Simulation summary

orthorhombic HfTiMo<sub>6</sub> [Cmmm, #65] / LDA / density of states within about 0.2 eV of the Fermi level: 0.759 states/eV per atom
cubic TiIrHgAl [F-43m, #216] / r2SCAN+D3(BJ)-ATM / density of states within about 0.2 eV of the Fermi level: 0.472 states/eV per atom / mean Fermi velocity: 2.567 10⁵ m/s
D022 VNi<sub>3</sub>, +0.8% uniaxial strain along [001] / PBEsol / density of states within about 0.2 eV of the Fermi level: 0.672 states/eV per atom / mean Fermi velocity: 2.724 10⁵ m/s / energy relative to the unstrained cell: 0.523 meV/atom / uniaxial stress, positive in tension: 1.805 GPa
tetragonal TaRhZn<sub>2</sub> [P4mm, #99] / LDA / density of states within about 0.2 eV of the Fermi level: 0.375 states/eV per atom / mean Fermi velocity: 3.051 10⁵ m/s
rhombohedral GaP<sub>3</sub> [R-3m, #166] / PBEsol / density of states within about 0.2 eV of the Fermi level: 0.165 states/eV per atom
tetragonal Nb<sub>2</sub>Ru [I4/mmm, #139] / BEEF-vdW / density of states within about 0.2 eV of the Fermi level: 0.974 states/eV per atom / mean Fermi velocity: 3.852 10⁵ m/s / Drude plasma energy (mean over directions): 5.450 eV / Drude plasma energy (in the basal plane): 5.695 eV / Drude plasma energy (along c): 4.922 eV / resistivity times mean free path, ρλ (mean over directions): 8.717 10⁻¹⁶ Ω m²
tetragonal RuRh<sub>3</sub>Ga<sub>4</sub> [P4/mmm, #123] / PBEsol / density of states within about 0.2 eV of the Fermi level: 0.263 states/eV per atom / shear modulus (Hill average): 90.41 GPa / Young's modulus (Hill average): 238.0 GPa / elastic constant C11: 331.1 GPa / elastic constant C12: 162.2 GPa / elastic constant C13: 152.8 GPa
trigonal La<sub>3</sub>As<sub>2</sub>Bi [P-3m1, #164] / LDA+U / density of states within about 0.2 eV of the Fermi level: 0.220 states/eV per atom
NbSi4C2Ge3 [Imm2] / HISS / density of states within about 0.2 eV of the Fermi level: 0.299 states/eV per atom
orthorhombic TaZrMo<sub>2</sub>P<sub>4</sub> [Pmm2, #25], on the lattice of TaNbMo2P4 / mBEEF / density of states within about 0.2 eV of the Fermi level: 0.318 states/eV per atom
tetragonal TiNiSi<sub>4</sub> [P4/mmm, #123], -0.8% biaxial strain in the (100) plane / r2SCAN / density of states within about 0.2 eV of the Fermi level: 0.351 states/eV per atom / Drude plasma energy (mean over directions): 3.956 eV / resistivity times mean free path, ρλ (mean over directions): 16.22 10⁻¹⁶ Ω m² / energy relative to the unstrained cell: 1.893 meV/atom / mean in-plane stress, positive in tension: -2.541 GPa
tetragonal Hf<sub>2</sub>NbCN<sub>2</sub> [I4mm, #107] / MS2 / density of states within about 0.2 eV of the Fermi level: 0.296 states/eV per atom